Computed values

* MgPd4Cu [Cmmm], (131) surface: r2SCAN non-dissociative CH$_{4}$ adsorption energy with the r2SCAN functional -0.10 eV
* Y$_{2}$Ge (100) surface [Pnma]: r2SCAN non-dissociative CH$_{4}$ adsorption energy with the r2SCAN functional -0.31 eV
* La$_{2}$InO$_{2}$ (001) surface [I4/mmm]: r2SCAN non-dissociative CH$_{4}$ adsorption energy with the r2SCAN functional -0.24 eV
* Sc4O5 [I4/m], (130) surface: r2SCAN non-dissociative CH$_{4}$ adsorption energy with the r2SCAN functional -0.20 eV
* marcasite-type NiSe$_{2}$ (010) surface [Pnnm]: r2SCAN non-dissociative CH$_{4}$ adsorption energy with the r2SCAN functional -0.08 eV
* SrGa$_{2}$As$_{2}$ (210) surface [P2/m]: r2SCAN non-dissociative CH$_{4}$ adsorption energy with the r2SCAN functional -0.17 eV
* Li$_{4}$CrTiO$_{6}$ (10$\bar{1}$) surface [C2]: r2SCAN non-dissociative CH$_{4}$ adsorption energy with the r2SCAN functional -0.09 eV
* Ba$_{2}$MoN$_{3}$ (010) surface [Cmce]: r2SCAN non-dissociative CH$_{4}$ adsorption energy with the r2SCAN functional -0.16 eV
* YZr$_{2}$Sn (010) surface [Cmcm]: r2SCAN non-dissociative CH$_{4}$ adsorption energy with the r2SCAN functional -0.21 eV
* TiAl3-type TaNi$_{3}$ (112) surface: r2SCAN non-dissociative CH$_{4}$ adsorption energy with the r2SCAN functional -0.16 eV
* A15 Nb$_{3}$Pb (211) surface: r2SCAN non-dissociative CH$_{4}$ adsorption energy with the r2SCAN functional -0.28 eV
* Sc$_{4}$CoNi$_{2}$ (0001) surface [R$\bar{3}$m]: r2SCAN non-dissociative CH$_{4}$ adsorption energy with the r2SCAN functional -0.19 eV